{"formula": "AgRuZrSc", "sg": "P4mm, No. 99", "xc": "r2SCAN-L", "DOS within ~0.4 eV of E_F [states/eV per atom]": 0.812}
{"formula": "FeZr6Sb2", "sg": "P-62m, No. 189", "case": "Ti incorporated on the Zr sublattice (Ti_Zr) (13-fold site), 8.33% Ti doping", "xc": "DFT-LDA", "DOS within ~0.4 eV of E_F [states/eV per atom]": 0.998}
{"formula": "W", "sg": "Im-3m", "case": "Li substituting for W, 1 in 32", "xc": "r2SCAN+SOC", "DOS within ~0.4 eV of E_F [states/eV per atom]": 0.381}
{"formula": "Sn4ZnRh2", "sg": "R-3m, No. 166", "case": "Cu incorporated on the Zn sublattice (Cu_Zn), substitution level 1/4", "xc": "GGA-PBEsol", "DOS within ~0.4 eV of E_F [states/eV per atom]": 0.424}
{"formula": "Co2B", "sg": "I4/mcm, No. 140", "case": "Sn incorporated on the Co sublattice (Sn_Co), substitution level 1/16", "xc": "HSE06 hybrid DFT", "DOS within ~0.4 eV of E_F [states/eV per atom]": 0.191, "electron spin polarization in an energy window around E_F [%]": 21.69, "cell spin magnetic moment [μB]": 22.5, "largest local spin magnetic moment μ_spin [μB]": 1.955}
{"formula": "orthorhombic SmCoSi3", "sg": "Fmm2, No. 42", "case": "neutral Co-on-Sm antisite defect, supercell size: 30 atoms", "xc": "GGA-PBEsol", "DOS within ~0.4 eV of E_F [states/eV per atom]": 1.408, "electron spin polarization in an energy window around E_F [%]": 13.44, "cell spin magnetic moment [μB]": 5.731, "largest local spin magnetic moment μ_spin [μB]": 5.435}
{"formula": "RhZrBa2O6", "sg": "Fm-3m, No. 225", "case": "Nb incorporated on the Zr sublattice (Nb_Zr), substitution level 1/4", "xc": "r2SCAN meta-GGA", "DOS within ~0.4 eV of E_F [states/eV per atom]": 0.318, "electron spin polarization in an energy window around E_F [%]": -48.01, "cell spin magnetic moment [μB]": 2.998, "largest local spin magnetic moment μ_spin [μB]": 0.495}
{"formula": "Zr4Co7Ge6", "sg": "Im-3m", "case": "neutral Co-on-Zr antisite, 34-atom cell", "xc": "r2SCAN meta-GGA", "DOS within ~0.4 eV of E_F [states/eV per atom]": 0.511, "electron spin polarization in an energy window around E_F [%]": 8.58, "largest local spin magnetic moment μ_spin [μB]": 1.807}
{"formula": "Rh6In3B2Sn2", "sg": "P-62m", "case": "neutral Sn-on-In antisite, 26-atom cell", "xc": "HSE06 hybrid DFT", "DOS within ~0.4 eV of E_F [states/eV per atom]": 0.250}
{"formula": "Co2IrMo", "sg": "P4/mmm, No. 123", "case": "neutral Ir-on-Mo antisite (Ir_Mo), supercell size: 32 atoms", "xc": "r2SCAN meta-GGA", "DOS within ~0.4 eV of E_F [states/eV per atom]": 0.821, "electron spin polarization in an energy window around E_F [%]": -7.14, "cell spin magnetic moment [μB]": 15.74, "largest local spin magnetic moment μ_spin [μB]": 1.142}
{"formula": "ordered Hf0.2Zr0.6Ti0.2N", "sg": "I4mm, No. 107", "case": "O incorporated on the N sublattice (O_N) (next to 1 Hf, 1 Ti and 4 Zr), 20% O doping", "xc": "r2SCAN+SOC", "DOS within ~0.4 eV of E_F [states/eV per atom]": 0.364}
{"formula": "ordered SrPd2P0.5As1.5", "sg": "P-4m2, No. 115", "case": "Si incorporated on the As sublattice (Si_As) (5-fold site), substitution level 1/12", "xc": "vdW-DF2", "DOS within ~0.4 eV of E_F [states/eV per atom]": 0.535}